DFT results

Formula; System; Method; Remark; ²H quadrupole coupling C_Q (eQV_zz/h) [MHz]; Electric field gradient asymmetry parameter
amorphous In-Ga-Zn oxide (In:Ga:Zn = 1:3:2); "H atom (neighbours Ga at 1.82 Å (which has 4 O), In at 2.10 Å (5 O); nearest O at 2.35 and 2.55 Å) at interstitial H (charge -1; as H on metal; nearest metals Ga at 1.8 Å, In at 2.1 Å, Ga at 2.5 Å, Zn at 2.6 Å and Ga at 2.6 Å)"; LAK on r²SCAN geometries; "such values missed their lab check, which had only other elements; a learned potential made the glass; usually not the lowest form at this charge"; 0.024; 0.80